r2SCAN predicts that La4Ru2In5 (P2/m) has an ε′(633 nm) of -6.5 and an ε_2 at 633 nm of 18.